[LDA] tetragonal TiNbRu2 (space group P4/mmm): near-Fermi-level density of states (DOS, window half-width ≈ 0.2 eV) = 0.760 states/eV per atom, mean Fermi speed = 3.518 10⁵ m/s